Formula, System, Functional, Remark, "⟨q_Bader⟩ of cations in cation layer 1 (surface layer = 1, average of both faces) [e]", "⟨q_Bader⟩ of cations in cation layer 2 (surface layer = 1, average of both faces) [e]", "⟨q_Bader⟩ of cations in cation layer 3 (surface layer = 1, average of both faces) [e]"
free-standing (100) slab of nonpolar orthorhombic (Pbcn) Hf0.5Zr0.5O2 with 6 cation layers, "bare slab biaxially strained by +3%, Hf and Zr on alternating cation planes, indices based on a 4.9 × 5.7 × 5.2 Å unit cell", r2SCAN+rVV10, not checked against measurements, 2.56, 2.68, 2.68